Calculated properties

Within HSE06 hybrid DFT, the (1 1 0) surface of NiSbO2 in C222_1 (8.8 Å film) (remark: doubtful) is found to have an electron affinity of 3.54 eV.

Zn substituting for Ga (site 4 of 4) in Ga2S3 in Cm (1 in 12) was studied in r2SCAN+D3(BJ) (remark: doubtful: it includes the strain energy of another functional's geometry), where its substitution energy equals 0.44 eV.